| compound | space group | theory | remark | ΔEf [eV atom⁻¹] |
|---|---|---|---|---|
| ordered La2Te0.5Se1.5S | Pm | PET-OMat-S+D3(BJ) (machine-learned potential) | - | -1.87 |
| BCuTi | Cmcm | PET-OMAD-S (machine-learned potential) | - | -0.64 |
| Ni2PtSc3 | P4/mmm | r2SCAN | - | -0.76 |
| Cl5F3Pd2 | Cm | PBEsol | - | -0.66 |
| ZnRuAs | P-62m | MACE-MPA-0 (machine-learned potential) | - | -0.06 |
| CaCl4Na2 | C2/m | MACE-MPA-0 (machine-learned potential) | - | -2.15 |
| Cd2Cs2SnTe4 | C2/m | r2SCAN | - | -0.80 |
| GaAl3PSb3 | R3m | r2SCAN+SOC | - | -0.27 |
| SrW2Si2C | P4/mmm | PBEsol | - | -0.27 |
| Ag2ZnSnS4 | I-42m | optB86b-vdW | doubtful: it includes the strain energy of another functional's geometry | -0.45 |
| Sc4AgZn | P4/mmm | r2SCAN | - | -0.20 |
| GePbSi2C3Sn | Cm | PBEsol | - | 0.62 |
| Cu3O2Tl | P2 | PBEsol | - | -0.40 |
| ordered Na0.5Li1.5BeTeS | Cm | optPBE-vdW | - | -0.99 |
| In2O6SnZn | R3 | PBEsol+D3 | - | -1.70 |
| Pt3Rh | P-6m2 | HSE06 | doubtful: it includes the strain energy of another functional's geometry | 0.05 |
| ordered Hf0.5Zr0.5V5 | C2/m | r2SCAN+SOC | - | 0.14 |
| Ga2Sr | P6/mmm | PBEsol | - | -0.52 |
| NiPtSi | P42/mmc | HSE06 | - | -0.62 |
| Ti4Ta4SiGe3 | Amm2 | rMS-RPBEl | doubtful: it includes the strain energy of another functional's geometry | -0.51 |
| AgLiSb2Sr2 | P-6m2 | r2SCAN | - | -1.01 |
| Tl2Ga2AlSb5 | R3m | r2SCAN+SOC | - | -0.09 |
| Ge2HfNb | R-3m | BEEF-vdW | - | -0.30 |
| BaSe3Ti | P4mm | AM05 | - | -1.42 |